When TlAlPo2 (space group No. 140) (+1.5% biaxial strain in the (001) plane) is calculated with HSE06, the a-axis lattice constant is 8.922 angstrom, the unit cell dimension c is 6.942 angstrom, the crystallographic density Dx is 7.805 g cm⁻³, the mean nearest-neighbour distance is 2.926 angstrom, the shortest Tl nearest-neighbour distance is 3.471 angstrom and the largest Tl–ligand distance in the first coordination shell is 3.745 angstrom. When Lu3AlO6 (space group No. 146) (at 9 GPa) is calculated with r²SCAN, the a-axis lattice constant is 5.385 angstrom, the unit cell dimension c is 13.78 angstrom, the crystallographic density Dx is 9.324 g cm⁻³ and the mean nearest-neighbour distance is 1.983 angstrom. When BaCu2TiS4 (space group I222) (at 4.5 GPa) is calculated with HSE06, the a-axis lattice constant is 5.953 angstrom, the length of lattice vector b is 7.034 angstrom, the unit cell dimension c is 7.917 angstrom, the crystallographic density Dx is 4.413 g cm⁻³, the mean nearest-neighbour distance is 2.319 angstrom and the shortest S nearest-neighbour distance is 2.198 angstrom. We ran r²SCAN on In4AlPSb4 (space group No. 160) and found that its a-axis lattice constant is 4.492 angstrom, its unit cell dimension c is 54.99 angstrom, its crystallographic density Dx is 5.206 g cm⁻³ and its mean nearest-neighbour distance is 2.689 angstrom. When MoTlOF2 (space group No. 123) (P4/mmm order) is calculated with PBEsol, the a-axis lattice constant is 4.304 angstrom, the unit cell dimension c is 3.841 angstrom, the crystallographic density Dx is 8.269 g cm⁻³ and the mean nearest-neighbour distance is 2.206 angstrom. We ran HSE06 on Sr2Zr3O8 (space group No. 12) and found that its a-axis lattice constant is 11.85 angstrom, its length of lattice vector b is 6.561 angstrom, its unit cell dimension c is 5.481 angstrom, its crystallographic density Dx is 4.809 g cm⁻³, its mean nearest-neighbour distance is 2.133 angstrom and its β angle of the conventional unit cell is 110.8 deg. We ran PBEsol on Fe4CoPd2Ni (space group No. 139) (+1.2% biaxial strain in the (001) plane) and found that its a-axis lattice constant is 5.211 angstrom, its unit cell dimension c is 7.161 angstrom, its crystallographic density Dx is 9.460 g cm⁻³, its mean nearest-neighbour distance is 2.569 angstrom, its shortest Pd nearest-neighbour distance is 2.569 angstrom and its largest Pd–ligand distance in the first coordination shell is 2.605 angstrom. When Ta2Mn3Al (space group No. 65) (+2.4% biaxial strain in the (001) plane) is calculated with PBEsol, the a-axis lattice constant is 4.291 angstrom, the length of lattice vector b is 12.93 angstrom, the unit cell dimension c is 2.980 angstrom, the crystallographic density Dx is 11.12 g cm⁻³, the mean nearest-neighbour distance is 2.592 angstrom and the shortest Al nearest-neighbour distance is 2.612 angstrom. When UNi2P2 (space group No. 139) is calculated with PBEsol, the a-axis lattice constant is 3.709 angstrom, the unit cell dimension c is 9.852 angstrom, the crystallographic density Dx is 10.23 g cm⁻³, the mean nearest-neighbour distance is 2.377 angstrom, the shortest P nearest-neighbour distance is 2.252 angstrom and the largest P–ligand distance in the first coordination shell is 2.370 angstrom. When Mg2LaTaO6 (space group R-3) (at 10 GPa) is calculated with r²SCAN, the a-axis lattice constant is 5.477 angstrom, the unit cell dimension c is 14.04 angstrom, the crystallographic density Dx is 6.346 g cm⁻³, the mean nearest-neighbour distance is 2.007 angstrom, the shortest La nearest-neighbour distance is 2.371 angstrom and the largest La–ligand distance in the first coordination shell is 2.371 angstrom. When ZrSn2PtS8 (space group No. 156) (+3% uniaxial strain along [1-100]) is calculated with r²SCAN+rVV10, the a-axis lattice constant is 3.709 angstrom, the unit cell dimension c is 22.68 angstrom, the crystallographic density Dx is 4.882 g cm⁻³, the mean nearest-neighbour distance is 2.523 angstrom, the shortest S nearest-neighbour distance is 2.411 angstrom and the largest S–ligand distance in the first coordination shell is 2.607 angstrom. We ran r²SCAN on Bi2SbTe4 (space group Imma) and found that its a-axis lattice constant is 8.869 angstrom, its length of lattice vector b is 12.41 angstrom, its unit cell dimension c is 9.014 angstrom, its crystallographic density Dx is 7.031 g cm⁻³ and its mean nearest-neighbour distance is 3.127 angstrom.